First-principles data

## α-GaN, Re_Ga, spin magnetic moments of 1 and 0 μB in charge states +1 and 0, respectively
r2SCAN results
remark: one charge would lose its carrier to a band; such values missed their lab check
structural relaxation energy of the q = +1 state from the atomic positions of the q = 0 state: 0.46 eV
Huang–Rhys factor on the q = +1 potential energy surface, starting from the q = 0 structure: 11
ħΩ (charge +1, +1/0 configuration coordinate): 32 meV
structural relaxation energy of the q = 0 state from the atomic positions of the q = +1 state: 0.44 eV
Huang–Rhys factor on the q = 0 potential energy surface, starting from the q = +1 structure: 11
ħΩ (charge 0, +1/0 configuration coordinate): 31 meV

## monoclinic HfO2, Pd_Hf, N↑ − N↓ equivalent to 1 μB at q = -1 and 0 μB at q = -2, higher-lying local minimum at q = -2
HISS results
remark: a lower electronic state was found; such values missed their lab check
structural relaxation energy of the q = -1 state from the atomic positions of the q = -2 state: 1.16 eV
Huang–Rhys factor on the q = -1 potential energy surface, starting from the q = -2 structure: 27
ħΩ (charge -1, -1/-2 configuration coordinate): 37 meV
structural relaxation energy of the q = -2 state from the atomic positions of the q = -1 state: 1.20 eV
Huang–Rhys factor on the q = -2 potential energy surface, starting from the q = -1 structure: 30
ħΩ (charge -2, -1/-2 configuration coordinate): 34 meV

## ZrHfO4 in Pc, Co_Hf, spin magnetic moments of 4 and 3 μB in charge states -1 and -2, respectively
HSE06 results
remark: such values missed their lab check
structural relaxation energy of the q = -1 state from the atomic positions of the q = -2 state: 1.00 eV
Huang–Rhys factor on the q = -1 potential energy surface, starting from the q = -2 structure: 22
ħΩ (charge -1, -1/-2 configuration coordinate): 39 meV
structural relaxation energy of the q = -2 state from the atomic positions of the q = -1 state: 1.16 eV
Huang–Rhys factor on the q = -2 potential energy surface, starting from the q = -1 structure: 26
ħΩ (charge -2, -1/-2 configuration coordinate): 38 meV

## ZnGaInO4 in P2/m, Ga_i, ordered cation arrangement, net magnetization 0 μB (q = +3), 1 μB (q = +2), local-minimum rather than ground-state structure for q = +3
r2SCAN results
remark: the same atoms are lower as another defect; one charge is never the lowest (negative U); such values missed their lab check
structural relaxation energy of the q = +3 state from the atomic positions of the q = +2 state: 0.83 eV
Huang–Rhys factor on the q = +3 potential energy surface, starting from the q = +2 structure: 22
ħΩ (charge +3, +3/+2 configuration coordinate): 31 meV
ħΩ (charge +2, +3/+2 configuration coordinate): 26 meV
emission bandwidth at 0 K for hole capture by a center of charge +2: 0.47 eV

## 4H-SiC, Mo_Si, at the k site of Si, total magnetic moment 2 μ_B for q = 0 and 3 μ_B for q = -1
HISS results
remark: the spin is unsure; such values missed their lab check
structural relaxation energy of the q = 0 state from the atomic positions of the q = -1 state: 0.35 eV
Huang–Rhys factor on the q = 0 potential energy surface, starting from the q = -1 structure: 4.3
ħΩ (charge 0, 0/-1 configuration coordinate): 72 meV
structural relaxation energy of the q = -1 state from the atomic positions of the q = 0 state: 0.31 eV
Huang–Rhys factor on the q = -1 potential energy surface, starting from the q = 0 structure: 4.1
ħΩ (charge -1, 0/-1 configuration coordinate): 67 meV

## bixbyite In2O3, Li_In, 6-fold O-coordinated In site, mean distance 2.19 Å, total magnetic moment 1 μB for q = -1 and 0 μB for q = -2
DD-r²SCAN results
remark: one charge is never the lowest (negative U); such values missed their lab check
structural relaxation energy of the q = -1 state from the atomic positions of the q = -2 state: 1.12 eV
Huang–Rhys factor on the q = -1 potential energy surface, starting from the q = -2 structure: 35
ħΩ (charge -1, -1/-2 configuration coordinate): 28 meV
structural relaxation energy of the q = -2 state from the atomic positions of the q = -1 state: 1.25 eV
Huang–Rhys factor on the q = -2 potential energy surface, starting from the q = -1 structure: 37
ħΩ (charge -2, -1/-2 configuration coordinate): 30 meV

## beta-Si3N4, (C_Si–H_i) defect complex, spin magnetic moments of 0 and 1 μB in charge states +1 and 0, respectively
r2SCAN results
remark: one charge is never the lowest (negative U); such values missed their lab check
structural relaxation energy of the q = +1 state from the atomic positions of the q = 0 state: 1.20 eV
structural relaxation energy of the q = 0 state from the atomic positions of the q = +1 state: 0.98 eV

## Si-I, Ta_i, spin magnetic moments of 1 and 0 μB in charge states 0 and -1, respectively
r2SCAN results
remark: such values missed their lab check
structural relaxation energy of the q = 0 state from the atomic positions of the q = -1 state: 0.07 eV
Huang–Rhys factor on the q = 0 potential energy surface, starting from the q = -1 structure: 2.7
ħΩ (charge 0, 0/-1 configuration coordinate): 24 meV
structural relaxation energy of the q = -1 state from the atomic positions of the q = 0 state: 0.06 eV
Huang–Rhys factor on the q = -1 potential energy surface, starting from the q = 0 structure: 2.4
ħΩ (charge -1, 0/-1 configuration coordinate): 25 meV

## alpha-Al2O3 in R-3c, Cr_Al, spin magnetic moments of 3 and 4 μB in charge states 0 and -1, respectively
DD-r²SCAN results
remark: such values missed their lab check
structural relaxation energy of the q = 0 state from the atomic positions of the q = -1 state: 1.69 eV
Huang–Rhys factor on the q = 0 potential energy surface, starting from the q = -1 structure: 23
ħΩ (charge 0, 0/-1 configuration coordinate): 66 meV
structural relaxation energy of the q = -1 state from the atomic positions of the q = 0 state: 1.74 eV
Huang–Rhys factor on the q = -1 potential energy surface, starting from the q = 0 structure: 26
ħΩ (charge -1, 0/-1 configuration coordinate): 61 meV

## monoclinic Ga2O3, Pt_Ga, 6-fold O-coordinated Ga site, mean distance 2.00 Å, total magnetic moment 0 μB for q = +1 and 1 μB for q = 0
HSE06 results
remark: from an extrapolated curve; such values missed their lab check
structural relaxation energy of the q = 0 state from the atomic positions of the q = +1 state: 1.48 eV
Huang–Rhys factor on the q = 0 potential energy surface, starting from the q = +1 structure: 33

## zinc-blende SiGe in F-43m, Re on Si's site, an ordered alloy, net spin 1 μB at charge 0 and 0 μB at charge -1
DD-r²SCAN results
remark: such values missed their lab check
structural relaxation energy of the q = 0 state from the atomic positions of the q = -1 state: 0.05 eV
Huang–Rhys factor on the q = 0 potential energy surface, starting from the q = -1 structure: 1.8
ħΩ (charge 0, 0/-1 configuration coordinate): 26 meV
structural relaxation energy of the q = -1 state from the atomic positions of the q = 0 state: 0.05 eV
Huang–Rhys factor on the q = -1 potential energy surface, starting from the q = 0 structure: 1.8
ħΩ (charge -1, 0/-1 configuration coordinate): 27 meV

## alpha-quartz SiO2 in P3221, interstitial Pt, net spin 0 μB at charge +2 and 1 μB at charge +1
HISS results
remark: a lower electronic state was found; such values missed their lab check
structural relaxation energy of the q = +2 state from the atomic positions of the q = +1 state: 1.53 eV
Huang–Rhys factor on the q = +2 potential energy surface, starting from the q = +1 structure: 59
ħΩ (charge +2, +2/+1 configuration coordinate): 21 meV
structural relaxation energy of the q = +1 state from the atomic positions of the q = +2 state: 1.98 eV
Huang–Rhys factor on the q = +1 potential energy surface, starting from the q = +2 structure: 110
ħΩ (charge +1, +2/+1 configuration coordinate): 15 meV

## CuAu-I ordered InGaAs2 in P-4m2, Pt on Ga's site, net spin 1 μB at charge 0 and 0 μB at charge -1
HSE06 results
remark: such values missed their lab check
structural relaxation energy of the q = 0 state from the atomic positions of the q = -1 state: 0.17 eV
Huang–Rhys factor on the q = 0 potential energy surface, starting from the q = -1 structure: 17
ħΩ (charge 0, 0/-1 configuration coordinate): 9 meV
structural relaxation energy of the q = -1 state from the atomic positions of the q = 0 state: 0.15 eV
Huang–Rhys factor on the q = -1 potential energy surface, starting from the q = 0 structure: 16
ħΩ (charge -1, 0/-1 configuration coordinate): 8 meV

## zinc blende InP, O_P, spin magnetic moments of 0 and 1 μB in charge states +1 and 0, respectively
HISS results
remark: such values missed their lab check
structural relaxation energy of the q = +1 state from the atomic positions of the q = 0 state: 0.13 eV
Huang–Rhys factor on the q = +1 potential energy surface, starting from the q = 0 structure: 5.6
ħΩ (charge +1, +1/0 configuration coordinate): 21 meV
structural relaxation energy of the q = 0 state from the atomic positions of the q = +1 state: 0.13 eV
Huang–Rhys factor on the q = 0 potential energy surface, starting from the q = +1 structure: 5.4
ħΩ (charge 0, +1/0 configuration coordinate): 22 meV

## wurtzite AlN in P63mc, H_i, N↑ − N↓ equivalent to 0 μB at q = +1 and 1 μB at q = 0, higher-lying local minimum at q = 0
r2SCAN results
remark: one charge is never the lowest (negative U); from an extrapolated curve; such values missed their lab check
structural relaxation energy of the q = 0 state from the atomic positions of the q = +1 state: 1.37 eV
Huang–Rhys factor on the q = 0 potential energy surface, starting from the q = +1 structure: 32

## Ge4Se3S in P-1, C_i, chemically ordered alloy
r²SCAN+rVV10 with HSE06 band edges results
remark: a lower state may be missing; a charge may not be stable; unreliable, as a larger cell changes the relaxation energy greatly
reorganization energy for electron capture by the q = -1 defect: 0.24 eV
average vibrational quantum for electron capture by a centre of charge -1: 44 meV

## monoclinic ZrO2 in P21/c, Rh on Zr's site, net spin 3 μB at charge +2 and 2 μB at charge +1
HSE06 results
remark: the same atoms are lower as another defect; from an extrapolated curve; such values missed their lab check
structural relaxation energy of the q = +2 state from the atomic positions of the q = +1 state: 0.99 eV
Huang–Rhys factor on the q = +2 potential energy surface, starting from the q = +1 structure: 25

## zinc blende GaAs, Cr_Ga, spin magnetic moments of 3 and 4 μB in charge states 0 and -1, respectively
HISS results
remark: such values missed their lab check
structural relaxation energy of the q = 0 state from the atomic positions of the q = -1 state: 0.15 eV
Huang–Rhys factor on the q = 0 potential energy surface, starting from the q = -1 structure: 11
ħΩ (charge 0, 0/-1 configuration coordinate): 14 meV
structural relaxation energy of the q = -1 state from the atomic positions of the q = 0 state: 0.15 eV
Huang–Rhys factor on the q = -1 potential energy surface, starting from the q = 0 structure: 10
ħΩ (charge -1, 0/-1 configuration coordinate): 14 meV

## C in Fd-3m, Mo on C's site, net spin 1 μB at charge +1 and 2 μB at charge 0
r2SCAN results
remark: such values missed their lab check
structural relaxation energy of the q = +1 state from the atomic positions of the q = 0 state: 0.08 eV
Huang–Rhys factor on the q = +1 potential energy surface, starting from the q = 0 structure: 1.3
ħΩ (charge +1, +1/0 configuration coordinate): 60 meV
structural relaxation energy of the q = 0 state from the atomic positions of the q = +1 state: 0.13 eV
Huang–Rhys factor on the q = 0 potential energy surface, starting from the q = +1 structure: 1.7
ħΩ (charge 0, +1/0 configuration coordinate): 76 meV